Computed values

r2SCAN+D3(BJ) predicts that WMo$_{2}$S$_{2}$Se$_{2}$Te$_{2}$ in P3m1, #156 (remark: doubtful: the smearing may have much effect on the result) has a calculated energy band gap of 0.00 eV.

HSE06 predicts that Sr3V2O8 in R-3m has a calculated energy band gap of 5.24 eV. Experiment gives Sr3V2O8 (R-3m) an optical gap of 3.85 eV (rhombohedral, fundamental absorption boundary, optical absorption).

r²SCAN gives corundum-type In$_{2}$S$_{3}$ (+1% [11$\bar{2}$0] uniaxial strain, lateral dimensions fixed) a calculated energy band gap of 0.92 eV. As measured, unstrained In2S3 (I41/amd) has a band gap of 2.1 eV.

LDA predicts that RhPt$_{4}$Ag$_{3}$ in P3m1, #156 has a calculated energy band gap of 0.00 eV.

B1WC gives AgSeO3 in P21/m (constrained to the AgTeO3 lattice) a calculated energy band gap of 1.50 eV.

r2SCAN0 gives Bi2InSbTe6 in Pm a calculated energy band gap of 1.06 eV.

PBEsol predicts that Li$_{3}$Ag$_{2}$Cu in Amm2, #38 ((001)-plane biaxial strain: -3%, cell clamped out of plane) has a calculated energy band gap of 0.00 eV.

MS2 gives Li$_{3}$BiS$_{4}$ in I4/mmm, #139 a calculated energy band gap of 0.00 eV.

HLE17 gives CH$_{3}$SiNO in Pnma, #62 (-2% biaxial strain parallel to (001)) a calculated energy band gap of 6.80 eV.

PBEsol gives CsKMgPb in Ama2 a calculated energy band gap of 0.00 eV.

PBEsol+DMFT gives V4HgO10 in Amm2 (on the lattice of V4ZnO10) a calculated energy band gap of 0.60 eV.

mBJ predicts that SnPb2Si13 in P-42m (+2.4% biaxial strain in the (001) plane) has a calculated energy band gap of 0.45 eV.